DFT results

Within GGA-PBEsol, tetragonal FeHf2Zn (space group P4/mmm) is found to have a bulk modulus K of 144 GPa.
cubic Co4NiTa (space group F-43m) was studied in MACE-MPA-0 (machine-learned potential), where its bulk modulus K equals 253 GPa.
Sr2CoNbO6 (space group Fm-3m) was studied in PET-OMAD-S (machine-learned potential), where its bulk modulus K equals 180 GPa.
Within GGA-PBEsol, rhombohedral KS2Y (space group R-3m) (on the lattice of KLaS2) is found to have a bulk modulus K of 27 GPa.
Within EAM (force field), NiAgPt5 (space group R3m) is found to have a bulk modulus K of 216 GPa.
Within MACE-MPA-0 (machine-learned potential), rhombohedral AuCa2Co3 (space group R-3m) is found to have a bulk modulus K of 80 GPa.
cubic silver tantalate was studied in DFT-LDA, where its bulk modulus K equals 241 GPa.
TiNb3Co2Si4 (space group C2) was studied in GGA-PBEsol, where its bulk modulus K equals 211 GPa.
Zr2RuNiBi2 (space group I-42d) was studied in GGA-PBEsol, where its bulk modulus K equals 130 GPa.
Within PET-OMAD-S (machine-learned potential), orthorhombic AgAuHf2 (space group Pmma) is found to have a bulk modulus K of 135 GPa.
Within PET-OMat-S (machine-learned potential), trigonal Co3GaMn5Nb3 (space group P3m1) is found to have a bulk modulus K of 188 GPa.
monoclinic O6SnSr2Zr (space group C2/m) was studied in r²SCAN, where its bulk modulus K equals 163 GPa.